Calculated properties

[SCAN+rVV10] hexagonal Hf2Ti2Al3 [P6/mmm], +3% strain along the [1-100] axis, no transverse cell relaxation: DOS within ~0.2 eV of EF = 0.472 states/eV per atom, elastic strain energy = 11.24 meV/atom, axial stress under uniaxial loading (tensile positive) = 6.644 GPa
[DFT (LDA)] cubic MnRhCoGe [F-43m], -1% uniaxial strain parallel to [111]: DOS within ~0.2 eV of EF = 0.390 states/eV per atom, average vF = 4.540 10⁵ m/s, spin polarization around the Fermi energy = 30.52 %, maximum site-projected spin moment = 3.252 Bohr magnetons, MAE per atom (> 0 for easy axis) = -0.012 meV/atom, volumetric magnetocrystalline anisotropy Kmc (positive for easy axis, negative for easy plane) = -0.159 MJ/m³
[DFT-PBEsol] cubic GaPbBi2 [Fm-3m], at the lattice parameters of GaSnBi2 (remark: doubtful): DOS within ~0.2 eV of EF = 0.632 states/eV per atom, average vF = 9.568 10⁵ m/s
[DFT-HSE06] monoclinic LiScTiCoCu2Al3 [Pm]: DOS within ~0.2 eV of EF = 0.438 states/eV per atom